Simulation summary

crystal; symmetry; case; theory; remark; surface formation energy [J m⁻²]
SrCa2Be2ZnSi3; Cmcm; (312) surface; LDA; -; 1.16
InGaTeO₆(101̄1) slab; P321; -; r2SCAN; may be polar; 1.27
Na₂S·5H₂O(2 0 1) slab; Cmcm; -; r2SCAN+rVV10; perhaps lowered by a distortion; 0.49
Ta₄PtZn₂(101̄0) slab; P6₂22; -; r2SCAN; -; 2.45
BiAlO₃(1 0 0) slab; Pcca; -; r2SCAN; -; 0.60
ScCu₄Au(3 3 1) slab; F4̄3m; -; r2SCAN; -; 1.74
YInO3; Pnma; (001) surface; r2SCAN; -; 1.42
Ba₅Ru₂O₉I₂(101̄4) slab; P6₃mc; -; r2SCAN+rVV10; may be polar; 0.81
Nb₆Tc₇Al(31̄2̄1) slab; R3̄; -; r2SCAN; -; 3.07
Cs₂SnGeBr₆(101̄4) slab; R3; -; r2SCAN+rVV10; -; 0.24
magnesium sulfate(0 0 1) slab; I4₁/a; -; r2SCAN; -; 0.09
Sr₃SnO(101̄1) slab; P6₃/mmc; -; r2SCAN; may be polar; 0.74
Zr₇Co₄ZnAs₈(0001) slab; P3m1; treated as non-magnetic; r2SCAN; -; 0.45
MnWSb7(BF4)7F36; Cmm2; (021) surface; r2SCAN+rVV10; -; 0.09
BaTeSe(1 1 1̄) slab; Cc; -; r2SCAN+rVV10; -; 0.49
Mg₃CdS₄(2 1 0) slab; Pm3̄m; -; r2SCAN+rVV10; -; 0.84